{"formula": "C10H15N3O8", "sg": "P1", "xc": "v2-sregTM", "remark": "doubtful", "directional harmonic mean hole mass ⟨1/m_h*⟩⁻¹ [m_e]": 3.175}
{"formula": "double perovskite Ba2YSbO6", "sg": "Fm-3m", "case": "+4.5% shear strain between [110] and [001]", "xc": "r2SCAN", "remark": "doubtful", "directional harmonic mean hole mass ⟨1/m_h*⟩⁻¹ [m_e]": 1.452}
{"formula": "Al5B2P2As5", "sg": "R3m", "xc": "vdW-DF-C09", "directional harmonic mean hole mass ⟨1/m_h*⟩⁻¹ [m_e]": 0.288}
{"formula": "AlGaS2Se", "sg": "Cmc21", "case": "+0.8% biaxial strain in the (010) plane", "xc": "r2SCAN+D3(BJ)", "directional harmonic mean hole mass ⟨1/m_h*⟩⁻¹ [m_e]": 0.756, "strain energy E_s [meV/atom]": 1.310, "half-trace of the in-plane stress tensor (compression negative) [GPa]": 1.351}